| Formula | System | Method | Remark | Result |
|---|---|---|---|---|
| O vacancy holding one H in amorphous In-Ga oxide (In:Ga = 3:1) | no. of sampled sites that can trap electrons: 16, Fermi level position: CBM | HISS | a learned potential made the glass; not checked against measurements | share of sites whose stable charge is +1 94 %; share of sites whose stable charge is -1 6 % |
| an O vacancy holding one H in amorphous In-Ga-Zn oxide (In:Ga:Zn = 2:1:3) | 16 sampled sites that can trap electrons, Fermi level at the conduction band minimum | HSE06 (relaxed in HSE06) | a learned potential made the glass; not checked against measurements | share of sites whose stable charge is +1 100 % |
| H interstitial in amorphous In-Ga-Zn-O (In:Ga:Zn = 3:1:2) | no. of sampled sites that can trap electrons: 28, Fermi level position: CBM | HISS | a learned potential made the glass | share of sites whose stable charge is +1 100 % |
| O vacancy holding one H in amorphous Ga-Zn oxide (Ga:Zn = 1:1) | no. of sampled sites that can trap electrons: 23, Fermi level position: CBM | HSE06 (relaxed in HSE06) | a learned potential made the glass; not checked against measurements | share of sites whose stable charge is +1 74 %; share of sites whose stable charge is -1 26 % |
| one H atom captured in an O vacancy in a-InSnZnO_x (In:Sn:Zn = 3:1:2) | no. of sampled sites that can trap electrons: 11, Fermi level position: CBM | DD-PBE0 | a learned potential made the glass; not checked against measurements | share of sites whose stable charge is +1 100 % |
| H interstitial in amorphous In-Ga-Zn-O (In:Ga:Zn = 1:3:6) | no. of sampled sites that can trap electrons: 32, Fermi level position: CBM | DD-PBE0 | a learned potential made the glass | share of sites whose stable charge is +1 56 %; share of sites whose stable charge is -1 44 % |
| an O vacancy holding one H in amorphous InGaZnO4 | 45 sampled sites that can trap electrons, Fermi level at the conduction band minimum | HSE06 (relaxed in HSE06) | a learned potential made the glass; not checked against measurements | share of sites whose stable charge is +1 100 % |
| one H atom captured in an O vacancy in a-InGaZnO_x (In:Ga:Zn = 4:2:3) | no. of sampled sites that can trap electrons: 17, Fermi level position: CBM | HISS | a learned potential made the glass; not checked against measurements | share of sites whose stable charge is +1 100 % |
| H interstitial in amorphous In-Ga-Zn-O (In:Ga:Zn = 1:1:2) | no. of sampled sites that can trap electrons: 32, Fermi level position: CBM | DD-PBE0 | a learned potential made the glass | share of sites whose stable charge is +1 84 %; share of sites whose stable charge is -1 16 % |
| one H atom captured in an O vacancy in a-InGaZnO_x (In:Ga:Zn = 10:1:1) | no. of sampled sites that can trap electrons: 17, Fermi level position: CBM | HSE06 (relaxed in HSE06) | a learned potential made the glass; not checked against measurements | share of sites whose stable charge is +1 100 % |
| H_i defect in amorphous Ga-Zn oxide, cation ratio Ga:Zn = 1:2 | no. of sampled sites that can trap electrons: 27, Fermi level position: CBM | HSE06 (relaxed in HSE06) | a learned potential made the glass | share of sites whose stable charge is +1 100 % |
| O vacancy holding one H in amorphous In-Zn oxide (In:Zn = 2:1) | no. of sampled sites that can trap electrons: 18, Fermi level position: CBM | HSE | a learned potential made the glass; not checked against measurements | share of sites whose stable charge is +1 100 % |
| H_i defect in amorphous In-Ga oxide, cation ratio In:Ga = 1:5 | no. of sampled sites that can trap electrons: 32, Fermi level position: CBM | HSE | a learned potential made the glass | share of sites whose stable charge is +1 94 %; share of sites whose stable charge is -1 6 % |